At the PBEsol on r2SCAN geometries level, interstitial Pt in VN (P-6m2) (remark: not checked against measurements; it pushes an atom of V off its site) shows a dissolution energy of Pt, referenced to bulk Pt of 13.96 eV.
According to r2SCAN+rVV10, the band of the up-and-down vibration of H bonded to three Ir (one mode per cell) at the reacting site after the step SiHMe3 → SiMe3* + H* on bare Ir(111) (1.0 nm² cell) (remark: such values missed their lab check in r2SCAN+rVV10; the product may have lower forms) has a harmonic frequency of 1178 cm-1 and a harmonic freq. (deuterated, H → D) of 834 cm-1.
At the r2SCAN level, an H atom (neighbours In at 1.88 Å (which has 5 O), In at 1.94 Å (4 O); nearest O at 2.53 and 2.71 Å) at an O vacancy holding two H (charge +2; as one H on metal and a hydroxyl; the missing O was bonded to 2 In and 1 Ga; nearest metals In at 2.0 Å, In at 2.1 Å, Ga at 2.8 Å, Ga at 3.0 Å and Ga at 3.4 Å) in amorphous In-Ga-Zn-O (In:Ga:Zn = 3:2:1) (remark: such values missed their lab check, which had only other elements; a learned potential made the glass) shows a ²H quadrupolar coupling constant (C_Q) of 0.059 MHz and an asymmetry parameter η of the electric field gradient tensor of 0.24.
According to ωB97X-D3(BJ), an intermediate in the gas-phase ligand-exchange reaction MoOCl3 + Zn(C2H5)2 → MoO(C2H5)Cl2 + Zn(C2H5)Cl (doublet, with both the old and the new bonds, off the path) has a Mo-Cl internuclear distance for the bond broken in going from reactants to products of 2.35 Å, a Mayer bond order (MBO) of the Mo–Cl bond cleaved during the reaction of 0.83, a Zn-C internuclear distance for the bond broken in going from reactants to products of 2.24 Å, a Mayer bond order (MBO) of the Zn–C bond cleaved during the reaction of 0.35, a r_Mo–C (bond formed during the reaction) of 2.28 Å and a Mo-C Mayer bond order (bond formed by the reaction) of 0.71.
According to RPBE//rev-vdW-DF2, the reaction CH3* → CH2* + H* on Co/Si-terminated CoSi(100) precovered with 6.8 CH3 per nm² (1.17 nm² cell) (remark: not checked against measurements; the layer rearranges into a higher form than its reference, and a lower one may exist) has a surface reaction energy ΔE, each adsorbate in its own cell of 0.40 eV.
At the LDA + Kubo-Greenwood on PBEsol geometries level, Mo randomly substituted for Ti in TiSi2 (Fddd, orthorhombic) (2.9 defects per 100 lattice sites, i.e. 9% of the Ti sublattice, static lattice, directionally averaged) (remark: the extrapolation to zero broadening is over 20% unsure) shows a ρ_res of 20.7 micro-ohm cm and a residual electrical resistivity normalized by defect concentration of 7.2 μΩ cm per % of sites.
At the r2SCAN on r2SCAN+rVV10 geometries level, the reaction Si-O + H2S → Si-SH + H-O of one molecule with one Si-O bond in H-free a-SiO_xC_y with 9 at.% C (cell composition Si42C10O64) (one representative site, d(Si–O) = 1.63 Å, ∠Si–O–Si = 134°, attacked Si bound to 4 O, leaving O to 2 Si) (remark: not checked against measurements; the glass is a bond-switching model) shows an energy of the pre-reaction complex relative to the gas-phase molecule and the bare glass of -0.18 eV.
According to HSE06, an O atom (bonded to 1 C at 1.34 Å and 1 Si at 1.73 Å with an angle of 117°; 1.4 Å from the defect's centre; 0.3 Å into the amorphous SiO2 from the interface) at a Si vacancy (charge +2; 0.7 Å into the 4H-SiC from the interface) in a stack of SiO2 on a 4H-SiC(11-20) substrate (remark: one small model of the interface; includes a wider rearrangement of the stack; atoms move off their sites) has an IAO-derived net atomic charge q(O) in the ground state of -0.55 e.
According to rev-vdW-DF2, the reaction Zr(cyclo[C(CH3)CHCCHCH])(MeCp)* → Zr(MeCp)* + cyclo[C(CH3)CHCCHCH]* on Al-terminated D023-ZrAl3(110) (remark: this method puts whole depositions too far uphill; an adsorbate's ring lies on the surface, and has nearly left its metal) has a surface reaction energy ΔE, each adsorbate in its own cell of 0.24 eV.
At the rev-vdW-DF2 level, Al(Me-amd)(CH3)2 on the Ru(0001) surface (Me-amd: N,N'-dimethylacetamidinate) (remark: this method missed its lab check on binding energies; a bond is so stretched that an adsorbate may be little more than its pieces; some starts fell apart, so it may be short-lived) shows a free energy of adsorption with harmonic vibrational contributions at 400 °C and 10 Pa of -0.30 eV.
At the rev-vdW-DF2 level, the reaction Si2H6* → 2 SiH3* on Si-terminated tetragonal MoSi2(112) precovered with 1.8 C6H6 per nm² (A = 1.65 nm²) (remark: this method missed its lab check on clean surfaces' barriers; an adsorbed state may be short-lived) shows an ETS − E(separately adsorbed products) of 1.77 eV.
At the LDA on r2SCAN+rVV10 geometries level, a shorted capacitor of wurtzite Al0.67Sc0.33N (0001) on Pt(111) and under Ti(0001) (8 cation planes thick, ordered alloy with zigzag chains of the rarer cation, fcc Pt and hcp Ti strained to fit the film, single domain, polarized toward the top interface) (remark: not checked against measurements; an electrode reconstructed; an interface reacted) shows an internal electric field along the film normal (positive along the polarization) of -3.6 MV/cm.
At the ωB97M-V//ωB97X-D3(BJ) level, the gas-phase ligand exchange MoCp2Cl2 + BH3 → MoHCp2Cl + BH2Cl shows an Eckart-barrier tunneling enhancement factor at the highest saddle point at 100 °C of 1.2, an Eckart-barrier tunneling enhancement factor at the highest saddle point at 200 °C of 1.1, an Eckart-barrier tunneling enhancement factor at the highest saddle point at 300 °C of 1.1 and an Eckart-barrier tunneling enhancement factor at the highest saddle point at 400 °C of 1.1.
According to HISS, a B(Mg) center in B1 MgO (total spin moment of 1 μB in the 0 charge state and 0 μB in the -1 charge state) has a mass-weighted atomic displacement between the relaxed 0 and -1 charge states of 4.16 amu^½ Å and a maximum atomic displacement between charge states 0 and -1 of 0.64 Å.
At the PBE0-D3(BJ) on r2SCAN+rVV10 geometries level, the reaction Sr-O + HF → Sr-F + H-O of one molecule with one Sr-O bond in amorphous SrTiO3 (at one 2.66 Å bond picked as typical, with the attacked Sr bonded to 6 O, and the leaving O to 1 Ti and 3 Sr at angles of 96°, 98° and 107° to the bond) (remark: a learned potential made the glass; the molecule falls apart with no barrier) shows a calculated zone-center band gap of the reacted supercell of 5.21 eV.
At the r2SCAN-D4//ωB97X-D3(BJ) level, the gas-phase protolysis Pt(CH3)3Cp + HBr → Pt(CH3)3Br + CpH (remark: the same calculation in ωB97M-V missed its lab check on transition metals' reaction enthalpies) shows a 298 K reaction enthalpy of 13.2 kJ/mol.
According to PBEsol, a Cr(Ge) center in zinc-blende Ge0.5Si0.5 (F-43m, cubic) (ordered approximant, q = -1 defect with 3 unpaired e⁻) (remark: rough, as its electronic state depends on the k-points) has a d(Cr–Si) to the closest Si atom of 2.36 Å, a spring constant for stretching between chromium and the closest silicon atom of 8.5 eV/Å², a distance from Cr to each of its 2nd to 4th closest Si neighbours of 2.36 Å and a bond-stretching force constant between chromium and each of its 2nd to 4th closest silicon atoms of 7.6 eV/Å².
According to r2SCAN, an O atom (bonded to 4 In; 3.85 Å from the defect) at an O vacancy holding one H (charge +1; as H on metal; the missing O was bonded to 4 In; nearest metals In at 2.3 Å, In at 2.4 Å, In at 2.5 Å, In at 2.5 Å and In at 3.0 Å) in amorphous In2O3 (remark: such values missed their lab check; a learned potential made the glass) has an electric quadrupole coupling constant C_Q of the O-17 nucleus of -1.27 MHz and an asymmetry parameter η of the electric field gradient tensor of 0.31.
At the rev-vdW-DF2 level, AlH2(Me-amd) adsorbed on Al/Cu-terminated η2-CuAl(001) (axes b < c < a) (Me-amd: N,N'-dimethylacetamidinate) shows a d_max(C-N) within the adsorbate of 1.57 Å, an Al–C bond length in the adsorbate of 2.46 Å, a carbon–carbon bond length in the adsorbate of 1.52 Å and a d_max(Al-H) within the adsorbate of 1.68 Å.
According to HSE06, the Sc(Zr)-Ti(Zr) complex in monoclinic ZrO2 (P2_1/c, monoclinic) (charge 0, spin 1/2, about C1 symmetry, nucleus: O with 3 Zr at 2.06 to 2.23 Å, 2.59 Å from the atom with the most spin) (remark: a lower, rearranged state exists) has a ¹⁷O A-tensor eigenvalue of smallest magnitude of -2.27 MHz, a ¹⁷O principal hyperfine coupling constant (middle by magnitude) of -2.86 MHz, a principal component of A(¹⁷O) with the largest absolute value of -49.0 MHz and a core spin-polarisation contribution to A_iso(¹⁷O) of 13.2 MHz.
At the B3LYP-D4/C-PCM level, H3O⁺-assisted scission of the Hf–O bond of Hf(OH)3–OY(OH)2(H2O), a cluster model of doped or mixed HfO2, by HF in aqueous solution (reactants plus 3 explicit H2O, preformed etchant complex conc. 1 M, incoming group attaches to the metal first) (remark: this method missed its lab check; the metal has fewer neighbors than in many solids, so may react far more easily than its film; the metal may hold too few waters; ωB97M-V's barriers on metals are below measured ones; forms with a further bridge, which can be much lower, were left out) shows a Gibbs energy change at 25 °C on going from the structure at the foot of the ωB97M-V barrier to the one at its top of 27.7 kJ/mol.
According to HISS, the B-for-Si substitution at an undercoordinated Si site (three Si–N back bonds, one dangling bond) near the interface in SiO2-capped Si3N4 (within non-crystalline Si3N4, 6.8 Å from interface no. 1) (remark: one site in one model; a metastable level in HSE06; the carrier is trapped on other atoms nearby; the same calculation in HSE06 missed its lab check) has a Fermi level above the amorphous Si3N4 VBM at which charge states -1 and -2 have equal formation energy of 3.20 eV.
At the rev-vdW-DF2 on r2SCAN+rVV10 geometries level, one Kr atom in a-Al2SiO5 (at one cell's bottleneck, in a ring of 3 Al, 4 Si and 7 O atoms, centred 0.95 Å from the nearest atom of the undisturbed glass, closest contact Kr to Al 2.56 Å) (remark: not checked against measurements; a learned potential made the glass; bonds of the glass change) shows a permeation barrier (highest point on the lowest-barrier path through the glass, relative to the free gas) of 3.65 eV and a percolation barrier for diffusion through the glass, measured from the deepest site of 3.77 eV.
According to ωB97M-V//r2SCAN+rVV10, the reaction H* + H* → H2(g) (recombinative desorption) at two bonded surface atoms (Al-H and Sb-H) on otherwise uncovered (110) surface of AlSb (surface supercell of 1.61 nm²) (remark: r2SCAN+rVV10 missed its lab check on barriers) has a reaction barrier of 1.28 eV and a backward barrier from the adsorbed products of 1.22 eV.
According to r2SCAN, interstitial Ru in diamond cubic Si (Fd-3m) (net spin 1 μB at charge +1 and 2 μB at charge 0) (remark: one charge would lose its carrier to a band; such barriers missed their lab check, and real ones can be far lower) has an Eb,p (classical, CC diagram, q = 0 before capture) of 0.06 eV and a Marcus hole-capture barrier, q = 0 of 0.06 eV.
According to DD-r2SCAN, the C(O)-Ge(Ga) complex in β-Ga2O3 (C2/m, monoclinic) (lowest-energy configuration for each charge state) (remark: the supercell may bias an open shell's anisotropy; not checked against measurements) has a lowest principal value of the force dipole tensor at defect charge q = 0 (positive when it dilates the crystal) of 0.2 eV, a median of the three elastic dipole tensor eigenvalues for the defect with charge 0 (positive when the crystal tends to expand) of 4.6 eV and a largest principal value of the elastic dipole tensor in charge state 0 (positive for lattice expansion) of 8.0 eV.
According to optB88-vdW//rev-vdW-DF2, formation of cyclo[CCCHCHCHCH]* and H* from cyclo[CCHCHCHCHCH]* on the Ti5Si3(0001) facet with Si/Ti termination (remark: not checked against measurements; the program warned about an electronic state) has a surface reaction energy ΔE, each adsorbate in its own cell of -1.55 eV.
At the r2SCAN level, 3C-SiC:Ti (F-43m, [Ti] = 1.5×10²¹ cm⁻³, 3.12% of C sites) (ordered doping, neutral 3m-symmetry centers, lattice parameters constrained to undoped r2SCAN values, excluding spin-orbit coupling) (remark: not checked against measurements) shows a number of mobile carriers per dopant in the bands of the host of 0.00.
According to PBEsol, randomly placed Ir atoms on W sites in W (Im-3m) (12.0 per 100 lattice sites) has a typical spacing from one iridium atom to the closest other iridium atom of 2.85 Å, a typical shortest Ir–W distance for each Ir atom of 2.66 Å and a typical spacing from one tungsten atom to the closest other tungsten atom of 2.67 Å.
At the rev-vdW-DF2 level, the reaction W(CH3)* → W* + CH3* on Si-terminated tetragonal WSi2(112) precovered with 14.5 Si per nm² (A = 1.24 nm²) (remark: this method missed its lab check on clean surfaces' barriers; the surface itself rearranges; the search may have missed a lower arrangement of the layer) shows an activation barrier relative to the adsorbed reactant of 0.62 eV.
At the rev-vdW-DF2 level, the surface dissociation step Hf(NH3)I* + * → Hf(NH3)* + I* on Hf/N-terminated HfN(100) shows a Hf-I bond length in the transition state (breaking bond) of 3.89 Å, a rigid-slab imaginary frequency at the first-order saddle point, given as a positive number of 15 cm-1, a q_ads(TS), net Bader charge of -0.18 e and a zero-point energy contribution to the forward activation barrier of 0.00 eV.
According to binary-encounter-Bethe (BEB) theory on G0W0 levels//ωB97X-D3(BJ), gaseous MoCpMe(CO) (name: carbonyl(cyclopentadienyl)(methyl)molybdenum) (remark: not checked against measurements; a ground state's spin is unsure) has a peak electron-impact TICS of 25.1 Å² and an electron kinetic energy at the ionisation cross-section peak (E_peak) of 72 eV.